crystal, space group, functional, calculated band-gap energy [eV]
orthorhombic V6Si5, "Ibam, No. 72", r²SCAN, 0.00
rhombohedral Sc4ZrC2N3, "R-3m, No. 166", r²SCAN, 0.00